- gallium zinc oxide (amorphous, 1 Ga per 1 Zn), O atom (bonded to 3 Ga; 3.13 Å from the defect) at an O vacancy (charge +2; the missing O was bonded to 2 Ga and 1 Zn; nearest metals Ga at 1.7 Å, Ga at 2.0 Å, Zn at 2.3 Å, Ga at 2.6 Å and Ga at 2.7 Å): r²SCAN (remark: not checked against measurements; a learned potential made the glass; without the cell's charged background, about 0.2 eV higher per unit of positive charge; with the core hole its sign may differ) initial-state O 1s binding-energy shift (relative to its element's mean in the defect-free film) 0.63 eV, initial-state O 1s binding-energy shift (relative to the same atom without the defect) 0.13 eV
- amorphous In-Ga-Zn oxide (In:Ga:Zn = 1:3:2), O atom (bonded to 1 In and 2 Ga; 2.72 Å from the defect) at an O vacancy holding two H (charge 0; as two H on metals; the missing O was bonded to 2 Ga and 2 Zn; nearest metals Zn at 1.9 Å, Ga at 2.0 Å, Ga at 2.1 Å, Zn at 2.4 Å and Zn at 3.4 Å): r²SCAN (remark: not checked against measurements; a learned potential made the glass; with the core hole its sign may differ) initial-state O 1s binding-energy shift (relative to its element's mean in the defect-free film) 0.13 eV, initial-state O 1s binding-energy shift (relative to the same atom without the defect) 0.01 eV
- indium gallium oxide (amorphous, 1 In per 2 Ga), O atom (bonded to 3 Ga; 2.54 Å from the defect) at an O vacancy holding one H (charge +1; as H on metal; the missing O was bonded to 1 In and 2 Ga; nearest metals Ga at 1.9 Å, In at 2.2 Å, Ga at 2.3 Å, Ga at 3.1 Å and Ga at 3.7 Å): r²SCAN (remark: not checked against measurements; a learned potential made the glass; without the cell's charged background, about 0.2 eV higher per unit of positive charge; with the core hole its sign may differ) initial-state O 1s binding-energy shift (relative to its element's mean in the defect-free film) 0.59 eV, initial-state O 1s binding-energy shift (relative to the same atom without the defect) 0.19 eV
- indium zinc oxide (amorphous, 1 In per 2 Zn), O atom (bonded to 1 In and 3 Zn; 3.45 Å from the defect) at interstitial H (charge -1; as a hydroxyl; nearest metals Zn at 2.5 Å, Zn at 2.6 Å, Zn at 2.6 Å, In at 2.7 Å and In at 2.7 Å): r²SCAN (remark: not checked against measurements; a learned potential made the glass; it may ionize in a larger cell; metals trap two of the electrons, and in HSE06 such forms are almost never as stable as charge +1; includes a lasting rearrangement of the glass; without the cell's charged background, about 0.2 eV higher per unit of positive charge; with the core hole its sign may differ) initial-state O 1s binding-energy shift (relative to its element's mean in the defect-free film) -0.11 eV, initial-state O 1s binding-energy shift (relative to the same atom without the defect) -0.12 eV
- amorphous 5:1:6 indium-gallium-zinc oxide, O atom (bonded to 3 In and 1 Zn; 2.68 Å from the defect) at interstitial H (charge -1; as H on metal; nearest metals In at 1.9 Å, In at 2.1 Å, Zn at 2.7 Å, Zn at 2.9 Å and In at 3.1 Å): r²SCAN (remark: not checked against measurements; a learned potential made the glass; usually not the lowest form at this charge; without the cell's charged background, about 0.2 eV higher per unit of positive charge; with the core hole its sign may differ) initial-state O 1s binding-energy shift (relative to its element's mean in the defect-free film) 0.49 eV, initial-state O 1s binding-energy shift (relative to the same atom without the defect) 0.52 eV
- gallium zinc oxide (amorphous, 2 Ga per 1 Zn), O atom (bonded to 2 Ga and 1 Zn; 3.10 Å from the defect) (the higher in shift of 2 such) at interstitial H (charge +1; as a hydroxyl; nearest metals Zn at 2.4 Å, Ga at 2.4 Å, Ga at 2.6 Å, Zn at 2.6 Å and Ga at 2.8 Å): r²SCAN (remark: not checked against measurements; a learned potential made the glass; includes a lasting rearrangement of the glass; without the cell's charged background, about 0.2 eV higher per unit of positive charge; with the core hole its sign may differ) initial-state O 1s binding-energy shift (relative to its element's mean in the defect-free film) 0.04 eV, initial-state O 1s binding-energy shift (relative to the same atom without the defect) -0.01 eV
- indium gallium oxide (amorphous, 1 In per 5 Ga), O atom (bonded to 1 In and 3 Ga; to 1 In and 2 Ga without the defect; 2.65 Å from the defect) at interstitial H (charge -1; as a hydroxyl; nearest metals Ga at 2.6 Å, Ga at 2.7 Å, Ga at 2.8 Å, Ga at 2.9 Å and Ga at 3.0 Å): r²SCAN (remark: not checked against measurements; a learned potential made the glass; metals trap two of the electrons, and in HSE06 such forms are almost never as stable as charge +1; includes a lasting rearrangement of the glass; without the cell's charged background, about 0.2 eV higher per unit of positive charge; with the core hole its sign may differ) initial-state O 1s binding-energy shift (relative to its element's mean in the defect-free film) 0.32 eV, initial-state O 1s binding-energy shift (relative to the same atom without the defect) 0.46 eV
- amorphous In-Ga-Zn oxide (In:Ga:Zn = 1:4:1), O atom (bonded to 1 In, 2 Ga and 1 Zn; to 1 In, 1 Ga and 1 Zn without the defect; 3.13 Å from the defect) at an O vacancy (charge 0; the missing O was bonded to 3 Ga; nearest metals Ga at 1.5 Å, Ga at 1.6 Å, Ga at 2.6 Å, Ga at 3.5 Å and Zn at 3.5 Å): r²SCAN (remark: not checked against measurements; a learned potential made the glass; with the core hole its sign may differ) initial-state O 1s binding-energy shift (relative to its element's mean in the defect-free film) 0.22 eV, initial-state O 1s binding-energy shift (relative to the same atom without the defect) 0.79 eV
- amorphous 2:1:2 indium-gallium-zinc oxide, O atom (bonded to 3 In and 1 Zn; 3.40 Å from the defect) at an O vacancy (charge +2; the missing O was bonded to 3 In; nearest metals In at 2.3 Å, In at 2.4 Å, In at 2.5 Å, Zn at 3.2 Å and In at 3.4 Å): r²SCAN (remark: not checked against measurements; a learned potential made the glass; includes a lasting rearrangement of the glass; without the cell's charged background, about 0.2 eV higher per unit of positive charge; with the core hole its sign may differ) initial-state O 1s binding-energy shift (relative to its element's mean in the defect-free film) 0.02 eV, initial-state O 1s binding-energy shift (relative to the same atom without the defect) 0.36 eV
- amorphous 2:3:1 indium-gallium-zinc oxide, O atom (bonded to 3 Ga; 2.97 Å from the defect) at an O vacancy (charge 0; the missing O was bonded to 2 In and 2 Ga; nearest metals Ga at 1.6 Å, In at 2.0 Å, In at 2.2 Å, Ga at 2.2 Å and Zn at 3.5 Å): r²SCAN (remark: not checked against measurements; a learned potential made the glass; with the core hole its sign may differ) initial-state O 1s binding-energy shift (relative to its element's mean in the defect-free film) -0.80 eV, initial-state O 1s binding-energy shift (relative to the same atom without the defect) 0.11 eV
- amorphous Ga2O3, O atom (bonded to 3 Ga; 2.82 Å from the defect) at an O vacancy holding one H (charge +1; as H on metal; the missing O was bonded to 3 Ga; nearest metals Ga at 1.9 Å, Ga at 2.2 Å, Ga at 2.2 Å, Ga at 3.2 Å and Ga at 3.4 Å): r²SCAN (remark: not checked against measurements; a learned potential made the glass; without the cell's charged background, about 0.2 eV higher per unit of positive charge; with the core hole its sign may differ) initial-state O 1s binding-energy shift (relative to its element's mean in the defect-free film) 0.61 eV, initial-state O 1s binding-energy shift (relative to the same atom without the defect) 0.40 eV
- amorphous 10:1:1 indium-gallium-zinc oxide, O atom (bonded to 2 In and 1 Zn; 3.81 Å from the defect) at an O vacancy with one H 2.5 Å away (charge -1; as H on metal; the missing O was bonded to 2 In and 1 Ga; the metals nearest to the vacant site are In at 1.4 Å, Ga at 1.6 Å, In at 2.2 Å, In at 3.2 Å and In at 3.5 Å): r²SCAN (remark: not checked against measurements; a learned potential made the glass; metals trap two of the electrons, and in HSE06 such forms are almost never as stable as charge +1; without the cell's charged background, about 0.2 eV higher per unit of positive charge; with the core hole its sign may differ) initial-state O 1s binding-energy shift (relative to its element's mean in the defect-free film) -0.58 eV, initial-state O 1s binding-energy shift (relative to the same atom without the defect) 0.07 eV